First-principles data

Q: What does the Bethe-Salpeter equation (on r2SCAN's bands) give for NH4GaF4 in I4/mcm?
A: The first bright exciton's total oscillator strength is 3.38 per nm³, the energy of the lowest singlet exciton relative to the lowest triplet is 229.9 meV, the lowest bright exciton oscillator strength for optimally polarised light is 5.1 per nm³, the Bethe-Salpeter binding energy E_b of the first singlet exciton is 1.544 eV and the E(first bright exciton) − E(S_1) is 398 meV.

Q: What does the Bethe-Salpeter equation (on r2SCAN's bands) give for GeO2 in P41212?
A: The first bright exciton's total oscillator strength is 2.44 per nm³, the energy of the lowest singlet exciton relative to the lowest triplet is 272.8 meV, the lowest bright exciton oscillator strength for optimally polarised light is 3.7 per nm³, the Bethe-Salpeter binding energy E_b of the first singlet exciton is 0.762 eV, the E(first bright exciton) − E(S_1) is 470 meV and the splitting between the lowest singlet and the first non-dark singlet is 470 meV.